DFT results

Chlorine replacing sulfur in cubic Zn$_4$SeS$_3$ [P-43m] (alloy with an ordered atomic arrangement) was studied in DD-RSH-CAM, where its nearest-neighbour Cl–Zn distance, charge state +1 equals 2.54 angstrom, its Cl off-site displacement, q = +1 equals 0.00 angstrom, its nearest-neighbour Cl–Zn distance, charge state -1 equals 2.30 angstrom and its Cl off-site displacement, q = -1 equals 0.86 angstrom.